Calculated properties

YTeS [Cm] was studied in PBEsol (remark: doubtful), where its electron effective mass m* equals 0.36 m₀. CdGeBr<sub>4</sub> [C2/m] was studied in rev-vdW-DF2, where its electron effective mass m* equals 0.44 m₀. Ag2ZnSiO4 [Pc] (+0.8% biaxial strain in the (001) plane) was studied in PBEsol, where its electron effective mass m* equals 0.31 m₀. Within rev-vdW-DF2, Ga5Al3TeSe7 [P3m1] (-1.5% biaxial strain in the (0001) plane) is found to have an electron effective mass m* of 0.47 m₀. BaAu2HfS4 [I222] was studied in r²SCAN, where its electron effective mass m* equals 0.54 m₀. PN<sub>2</sub>F<sub>5</sub> [Immm] was studied in LDA, where its electron effective mass m* equals 2.08 m₀. Within r²SCAN, SnGeSe<sub>2</sub> [Pmn2<sub>1</sub>] (+0.5% uniaxial strain along [100]) (remark: doubtful) is found to have an electron effective mass m* of 0.32 m₀. C4H9NO4Se [Pc] was studied in rVV10 (remark: doubtful), where its electron effective mass m* equals 2.90 m₀.